DFT results

Task: estimate the AM05 result for Cl incorporated on the C sublattice (site 1 of 2) in Ti8C4N3O (space group R-3m, #166) (1/8 substitution).
Answer: density of states within about 0.4 eV of the Fermi level 0.375 states/eV per atom

Q: What does SOGGA11 give for AgZnGa (space group I4mm)?
A: The density of states within about 0.4 eV of the Fermi level is 0.242 states/eV per atom.

Task: estimate the r2SCAN meta-GGA result for Mn incorporated on the Fe sublattice (site 2 of 2) in 6H-BaFeO3 (space group P63/mmc, #194) (1/6 substitution).
Answer: density of states within about 0.4 eV of the Fermi level 0.171 states/eV per atom, spin polarisation near the Fermi level -87.71 %, net spin moment of the cell 21 μB and largest spin moment on one atom 3.842 μB

Task: estimate the DFT-LDA result for As incorporated on the C sublattice in B6C (space group R-3m, #166) (1/8 substitution).
Answer: density of states within about 0.4 eV of the Fermi level 0.168 states/eV per atom

Q: What does r2SCAN meta-GGA give for Ta substituting for Hf in HfTi3Al2 (space group P-3m1) (1 in 6)?
A: The density of states within about 0.4 eV of the Fermi level is 0.901 states/eV per atom.

Q: What does GGA-PBEsol give for Pt incorporated on the Co sublattice (12-fold site) in Co21B6Sn2 (space group Fm-3m, #225) (1/21 substitution)?
A: The density of states within about 0.4 eV of the Fermi level is 1.176 states/eV per atom, the spin polarisation near the Fermi level is -33.28 %, the net spin moment of the cell is 16.9 μB and the largest spin moment on one atom is 1.145 μB.

Q: What does GGA-PBEsol give for Cu substituting for Ag (next to 9 Ag and 5 Sc) in Sc2Ag3 (space group I4/mmm) (1 in 15)?
A: The density of states within about 0.4 eV of the Fermi level is 0.686 states/eV per atom.

Task: estimate the GGA-PBEsol result for Ca incorporated on the La sublattice (next to 8 La, 2 Ru and 2 Sn) in La4RuSn (space group C2/c, #15) (1/16 substitution) (remark: doubtful: the cells may differ in a second way, such as a distortion that only some of them made, so their differences needn't come from the stated change).
Answer: density of states within about 0.4 eV of the Fermi level 0.985 states/eV per atom

Q: What does HSE06 hybrid DFT give for La2IrRhAu (space group Pm, #6)?
A: The density of states within about 0.4 eV of the Fermi level is 0.485 states/eV per atom and the energy of mixing from La2Rh2Au and La2Ir2Au in the Cmmm structure is 8.019 meV/atom.

Q: What does r2SCAN meta-GGA give for Ti incorporated on the Hf sublattice in HfSb (space group P213, #198) (1/16 substitution)?
A: The density of states within about 0.4 eV of the Fermi level is 0.402 states/eV per atom.

Task: estimate the r2SCAN meta-GGA result for Ni substituting for Au in Pd2Au2Bi (space group P4/mbm) (1 in 12).
Answer: density of states within about 0.4 eV of the Fermi level 0.466 states/eV per atom and spin polarisation near the Fermi level -11.30 %

Task: estimate the GGA-PBEsol result for a neutral Co-on-Fe antisite (next to 8 Fe) in Fe5Co2Ni (space group I4/mmm) (32-atom cell).
Answer: density of states within about 0.4 eV of the Fermi level 0.922 states/eV per atom, spin polarisation near the Fermi level -58.17 %, net spin moment of the cell 68.63 μB and largest spin moment on one atom 2.724 μB